First-principles data

* gas-phase dissociation SnMe2(OH)⁻ → SnMe2⁻ + OH: ωB97M-V//ωB97X-D3(BJ) (remark: not checked against measurements) dissociation energy at 0 K 3.97 eV
* reaction of adsorbed cyclo[C(CH2CH)CH(O)CHCHCHCH] with adsorbed O to adsorbed cyclo[C(CHCH)CH(O)CHCHCHCH] and OH on Ru(10-11): harmonic transition-state theory on optB88-vdW//rev-vdW-DF2 (remark: the same calculation in rev-vdW-DF2 missed its lab check on barriers) log10 of the forward rate constant in s⁻¹ (200 °C, per site at unit coverages) -0.2, log10 of the forward rate constant in s⁻¹ (300 °C, per site at unit coverages) 2.2, log10 of the forward rate constant in s⁻¹ (400 °C, per site at unit coverages) 3.9, log10 of the backward rate constant in s⁻¹ (300 °C, per site at unit coverages) 2.3
* Hf0.5Zr0.5O2 (Pca2₁), (011)-oriented film at -2% biaxial strain, single Hf16Zr16O64 special quasirandom structure: r²SCAN+rVV10 mean Born effective charge of Hf 5.25 e, mean Born effective charge of Zr 5.34 e, mean Born effective charge of O -2.65 e
* SiClI3 on Co/Si-terminated CoSi(100): RPBE//rev-vdW-DF2 (remark: the same calculation in rev-vdW-DF2 missed its lab check on binding energies; an adsorbate has partly split) harmonic free energy of adsorption at 10 Pa (200 °C) 0.11 eV, harmonic free energy of adsorption at 10 Pa (300 °C) 0.38 eV, harmonic free energy of adsorption at 10 Pa (400 °C) 0.64 eV
* amorphous Si3N4 with surface densities of 4.3 NH2 and 4.3 NH per nm², reaction Ru(tmm)(CO)3 → Ru(tmm)(CO)2* + CO (Ru(tmm)(CO)3 = tricarbonyl(trimethylenemethane)ruthenium) at a full inhibitor layer of butylamine (bound by BuNH2 → C4H11N*; 1.7 per nm²), cell footprint 1.16 nm², gas pressure set to 10 Pa: transition-state theory on rev-vdW-DF2//r²SCAN+rVV10 (remark: not checked against measurements; an unconfirmed saddle; its edge-sharing tetrahedra may be unusually reactive; one patch of a glass that a learned potential made; the reference layer relaxed to a lower form; the slab has a lower form; with estimated vibrations) log10 of the rate constant of the reaction from the adsorbed state in s⁻¹ (250 °C) -4.3
* an adlayer of AlCl on Mo(111), 1.2 nm² cell: RPBE//rev-vdW-DF2 (remark: not checked against measurements) mean adsorption energy per adsorbate (negative if bound) (2.5 per nm²) -3.07 eV, mean adsorption energy per adsorbate (negative if bound) (3.3 per nm²) -3.07 eV, mean adsorption energy per adsorbate (negative if bound) (4.2 per nm²) -3.01 eV, mean adsorption energy per adsorbate (negative if bound) (5.0 per nm²) -2.91 eV, mean adsorption energy per adsorbate (negative if bound) (5.8 per nm²) -2.83 eV, mean adsorption energy per adsorbate (negative if bound) (7.5 per nm²) -2.71 eV
* Mo substituting for Si at the coincidence interface of tetragonal MoSi2(110) with Ru(0001), one antisite atom per 1.24 nm², matched at 7:19 surface cells, rotated by 4.2°, Ru strained by 1.6% and 1.3%: r2SCAN (remark: this method missed its lab check; an idealized interface, with no sites tried inside the Ru; the conductor would break within itself first) Rice-Wang change in the work of separation per antisite atom (negative if embrittling) (antisite atom on the Ru fracture surface) 1.34 eV, change in the work of separation per area (antisite atom on the Ru fracture surface) 0.17 J/m²
* reconstructed fluorinated wurtzite ZnO(10-10) surface bearing F, after replacement of 3.0 O atoms per nm² with 2 F each, surface unit cell of 1.34 nm²: HSE06//r²SCAN+rVV10 (remark: a rebuilt layer, which a real surface needn't reach) shift of the vacuum level from the unmodified surface (against the potential deep in the slab) 0.12 eV
* *SiF3I → *SiF2I + *F on CoSi2(111) (Si-terminated): harmonic transition-state theory on rev-vdW-DF2 (remark: this method missed its lab check on barriers; a lower path, on which other bonds change too, may exist) log10 of the forward rate constant in s⁻¹ (200 °C) 1.5, log10 of the forward rate constant in s⁻¹ (300 °C) 3.3, log10 of the forward rate constant in s⁻¹ (400 °C) 4.7, log10 of the backward rate constant in s⁻¹ (300 °C, per site at unit coverages) -1.3, log10 of the reaction probability per collision from the gas (300 °C) -10.4
* Al2O3 on (0001)-oriented GaN, O atom (bonded to 3 Al at 1.75 to 1.97 Å; 2.1 Å from the defect's centre; 3.2 Å into the amorphous Al2O3 from the interface at the Ga face (0001) of GaN) at an O vacancy (charge +2; 3.6 Å into the amorphous Al2O3 from the interface at the Ga face (0001) of GaN) in a stack: PBEsol ΔSCF on HSE06 geometries (remark: atoms' shifts narrowly missed their lab check; one small model of the interface; the glass has partly ordered; includes a wider rearrangement of the stack) core-level O 1s binding-energy shift (relative to the same atom without the defect) 1.12 eV, initial-state part of the O 1s shift (relative to the same atom without the defect) 1.33 eV, final-state (screening) part of the O 1s shift (relative to the same atom without the defect) -0.21 eV
* α-cristobalite SiO2(101) with 4.9 F per nm², etch step (*O)2SiF2 + CHF3(g) → (*O)SiF3 + *OCHF2 (CHF3 breaking the Si-O back bond; once the site has reacted with 1 HF), 1.63 nm² cell: r²SCAN+rVV10 (remark: so low a frequency is only rough) lower bound on the transition state's imaginary frequency 156 cm-1
* solid form of Ga(C6H15N)Cl3 containing the C6H15N moiety (SMILES CCN(CC)CC), molecular crystal, space group Pna21, 4 formula units per primitive cell, hypothetical packing copied from the Al analogue, an ordered model of a disordered crystal: rev-vdW-DF2 (remark: this method missed its lab check on differences between like compounds; this functional's sublimation energies depend on the pseudopotentials) static sublimation energy (no vibrations) 113.0 kJ/mol, sublimation enthalpy at 298 K (estimated as the static energy minus 2RT) 108.1 kJ/mol, energy to separate the crystal into unrelaxed molecules 117.5 kJ/mol, energy change of a free molecule on relaxing from its shape in the crystal -4.5 kJ/mol
* aqueous half-reaction [Ti(OH)(H2O)5]³⁺ + e⁻ ⇌ [Ti(OH)(H2O)5]²⁺: r²SCAN-D4/SMD//B3LYP-D4 with 12 explicit outer waters (remark: the method's mean absolute error on like measurements is 0.30 V) standard reduction potential vs SHE -0.20 V
* WO2I2 adspecies on the Si termination of tetragonal WSi2(112): r²SCAN+rVV10//rev-vdW-DF2 (remark: the same calculation in rev-vdW-DF2 missed its lab check on binding energies; the surface itself rearranges; some starts fell apart, so it may be short-lived) harmonic free energy of adsorption at 10 Pa (200 °C) -2.01 eV, harmonic free energy of adsorption at 10 Pa (300 °C) -1.71 eV, harmonic free energy of adsorption at 10 Pa (400 °C) -1.42 eV
* hydroxylated monoclinic HfO2(-111), with 2.3 terminal OH and 2.3 bridging OH per nm², reaction O-H* + AlCl3 → O-AlCl2* + HCl (first ligand exchange), 1.31 nm² surface cell: r²SCAN+rVV10 (remark: other bonds change too) calculated gap of the thin slab with its surface states (after the step, with any gaseous product gone) 4.85 eV
* HCl adsorbed on bare Pd(111), coverage 0.95 per nm², reacted: split into Cl (on Pd) and H (on Pd), 1 Cl-H bond opened: r²SCAN+rVV10 (remark: this method missed its lab check) reactive adsorption energy from the gas (negative if exothermic) -1.76 eV